Computed values

We ran r2SCAN+rVV10 on an antiparallel bilayer of SnSe2 on HfSe2 midway between AbC AcB and AbC BaC stacking (site letters run upward, cations lowercase and anions uppercase, layers constrained to equal in-plane lattice constants) (remark: not checked against measurements) and found that its energy referenced to the AbC AcB stacking order is 18.59 meV per unit cell, its vdW gap d_vdW (atomic plane to atomic plane) is 3.284 Å and its potential step (top vacuum minus bottom vacuum) is 1.5 mV.
We ran r2SCAN+rVV10 on an antiparallel two-layer stack with ZrS2 below, SnS2 above and atomic planes ordered AbC BaC from the bottom up (site letters run upward, cations lowercase and anions uppercase, layers constrained to equal in-plane lattice constants) (remark: not checked against measurements) and found that its energy referenced to the AbC AcB stacking order is 11.91 meV per unit cell, its vdW gap d_vdW (atomic plane to atomic plane) is 3.104 Å, its potential step (top vacuum minus bottom vacuum) is -25.9 mV, its ω_shear (rigid layers) is 15.3 1/cm, its interlayer breathing mode of rigid layers is 34.7 1/cm and its electron transfer from the bottom layer to the top layer is 0.95 ×10¹² cm⁻².
We ran r2SCAN+rVV10 on an antiparallel bilayer of HfS2 with its upper layer shifted 5/12 of the cell's long diagonal from AbC CbA stacking (sites lettered from the bottom, anions in capitals, AbC AcB is at 1/3) (remark: not checked against measurements) and found that its energy referenced to the AbC AcB stacking order is 6.63 meV per unit cell, its vdW gap d_vdW (atomic plane to atomic plane) is 3.141 Å and its potential step (top vacuum minus bottom vacuum) is 23.1 mV.
When the ZrSe2/ZrSe2 bilayer in AbC CbA registry with the top layer rotated in plane by 180° (biaxially strained by -4%, stacking written from the bottom layer up, anion sites capitalized) is calculated with r2SCAN+rVV10 (remark: not checked against measurements), the energy referenced to the AbC AcB stacking order is 68.53 meV per unit cell and the vdW gap d_vdW (atomic plane to atomic plane) is 3.654 Å.